- In2Ga2AsPSb2 (space group No. 8): PBE+D3 (remark: doubtful: it includes the strain energy of another functional's geometry) energy of mixing from InGaAsSb and InGaPSb in the Cm structure 9.099 meV/atom